First-principles data

r2SCAN+rVV10 on rev-vdW-DF2 geometries gives an ordered monolayer of the alcohol C8H18O (R-OH → RO* + ½ H2, R = octyl) on bare Co(0001) (5.44 molecules per nm², 2 per cell) (remark: not checked against measurements; uncertain by about 0.2 μB) a spin moment change Δm_s of the FM slab on coating of 0.3 μB per molecule.